{"formula": "InGaZnO4 quenched into the amorphous state at 3 K ps⁻¹", "case": "Ga atom (neighbours O at 1.80 and 1.85 Å; H at 1.68 Å; nearest metal Zn at 2.77 Å; 1.66 Å from the defect) with the most spin in its sphere at an O vacancy holding one H (charge 0; as H on metal; the missing O was bonded to 2 In and 1 Ga; nearest metals Ga at 1.7 Å, In at 2.0 Å, In at 2.4 Å, Ga at 3.3 Å and Zn at 3.4 Å)", "xc": "r²SCAN", "remark": "not checked against measurements; a learned potential made the glass; it may ionize in a larger cell; this method's Ga and In couplings were 30 to 70% too small in two measured radicals; the isotropic part lacks core polarization; this form is never the stable one in HSE06", "isotropic component of the ⁶⁹Ga hyperfine coupling tensor [MHz]": 1995, "⁶⁹Ga hyperfine tensor principal component with the smallest absolute value [MHz]": 1924, "intermediate-magnitude principal value of the ⁶⁹Ga hyperfine tensor [MHz]": 1929, "⁶⁹Ga hyperfine coupling Azz (largest-magnitude principal value) [MHz]": 2133}
{"formula": "amorphous In-Ga-Zn-O (In:Ga:Zn = 1:1:2)", "case": "metal with the most spin at an O vacancy holding one H (charge 0; with one electron trapped on metals)", "xc": "HSE06 on r2SCAN geometries", "remark": "not checked against measurements; a learned potential made the glass; this method's Ga and In couplings were 30 to 70% too small in two measured radicals; the isotropic part lacks core polarization; such forms are almost never the stable ones; some sites may ionize in a larger cell; most sites have a separate and much higher structure than the next lower charge's", "⟨A_iso(⁶⁹Ga)⟩ over 7 sites where that is Ga [MHz]": 1917, "lowest isotropic ⁶⁹Ga hyperfine coupling constant among 7 sites where that is Ga [MHz]": 827, "A_iso(⁶⁹Ga), maximum over 7 sites where that is Ga [MHz]": 3760, "scatter (1σ) of the isotropic ⁶⁹Ga hyperfine coupling over 7 sites where that is Ga [MHz]": 1219}